Calculated properties

[r2SCAN on HSE06 geometries] m-HfO₂, V_O-Nb_Hf, charge -3, spin 1, on the O site with 3 Hf at a mean 2.08 Å, about C1 symmetry, nucleus: Hf with 6 O at 2.11 to 2.46 Å and 1 Nb at 2.78 Å, 2.78 Å from the atom with the most spin (remark: hardly checked against measurements for such a metal; the ground state is unsure; the isotropic part lacks core polarization): A_iso(¹⁷⁷Hf) = 67.8 MHz, axial part (A∥ − A_iso)/2 of the ¹⁷⁷Hf hyperfine tensor = 4.06 MHz
[DD-PBE0 on HSE06 geometries] ordered Hf₀.₅Zr₀.₅O₂ in Pc, monoclinic, Ti_Hf-Sc_Hf, polar orthorhombic phase, Hf and Zr in alternate (001) planes, charge 0, spin 1/2, about C1 symmetry, nucleus: Hf with 7 O at 2.02 to 2.41 Å, 4.68 Å from the atom with the most spin (remark: hardly checked against measurements for such a metal; a lower, rearranged state exists; the isotropic part lacks core polarization): A_iso(¹⁷⁷Hf) = 0.39 MHz, axial part (A∥ − A_iso)/2 of the ¹⁷⁷Hf hyperfine tensor = 0.95 MHz